DFT results

When orthorhombic HfBeCs₂Se₄ [Fddd] is calculated with r²SCAN+rVV10, the principal component of the electric field gradient at the selenium site is 11.4 ×10²¹ V/m² and the quadrupole asymmetry parameter for selenium is 0.27.
When tetragonal Cu₂ScSi₂ [I4/mmm] is calculated with r²SCAN, the unscreened intraband plasma energy is 4.53 eV, the smallest principal value of unscreened ħω_p is 4.21 eV, the lowest bulk plasmon energy is 17.57 eV, the solar absorptivity of the opaque material is 45 %, the visible light transmission (VLT) through a 10 nm film is 24 % and the hyperbolic window width is 0.00 eV.
We ran r²SCAN on hexagonal Sn₂In₃NiCa₃ [P6̄2m] and found that its DOS(E_F) is 0.27 per eV per atom.
When tetragonal ZnPdZr₂ [P4/mmm] is calculated with r²SCAN, the ε_2 at 0.5 eV excluding the intraband (Drude) term is 93, the ε_2 at 0.75 eV excluding the intraband (Drude) term is 59, the ε_2 at 1 eV excluding the intraband (Drude) term is 40, the ε_2 at 1.25 eV excluding the intraband (Drude) term is 28, the ε_2 at 1.5 eV excluding the intraband (Drude) term is 19 and the ε_2 at 2 eV excluding the intraband (Drude) term is 14.